formula  space group  system  theory  result  observed
Mg1 O4 V2  #160  gold atom occupying a magnesium lattice site (4-fold site), substitution level 1/4  r2SCAN+rVV10  DOS within ~0.4 eV of EF 0.349 states/eV per atom; spin polarization P close to the Fermi level 99.98 %; net spin magnetisation per cell 15 μ_B; maximum local spin moment 1.664 μ_B  -
TiFeP  P-62m  -  DFT (r2SCAN)  DOS within ~0.4 eV of EF 0.659 states/eV per atom  -
S1 Se5 Zn6  #25  tellurium atom occupying a selenium lattice site (site 2 of 3), substitution level 1/10  PET-OMat-S (machine-learned potential)  energy of substitution 0.6 eV  -
NbW5Mo2  I4/mmm  neutral Nb-on-Mo antisite, 32-atom cell  r2SCAN+SOC  DOS within ~0.4 eV of EF 0.397 states/eV per atom  -
YCu2As2  P-3m1  -  DFT (r2SCAN)  a-axis lattice constant 4.051 Å; c-axis lattice parameter 6.538 Å  -
keithconnite (Pd20Te7)  -  -  DFT (LDA)  DOS within ~0.4 eV of EF 0.446 states/eV per atom  -
zinc-blende boron monophosphide  -  -  HISS  theoretical largest energy gap near the Fermi level 2.330 eV; theoretical gap between the highest occupied and lowest unoccupied levels 2.330 eV  band gap = 2.1 eV (zincblende, 300 K)
BaAgBi  P63/mmc  (11-20) surface, 9.8 Å film  HSEsol  theoretical band gap Eg 0.8 eV  -
Al1 Ba1 Zn2  #160  (11-20) facet, thickness t = 4.3 Å  DFT (r2SCAN)  work function 3.2 eV  -
Sc8Te  P-62m  (10-10) surface, 14.5 Å film  r2SCAN+SOC  work function 3.4 eV  -
Pt1 Rh3  #139  (100) facet, thickness t = 9.5 Å  hybrid DFT (HSE06)  DOS within ~0.2 eV of EF 1.000 states/eV per atom  -
Au3 Bi1 Mg2  #123  (101) facet, thickness t = 6.3 Å  r2SCAN+SOC  work function 3.7 eV  -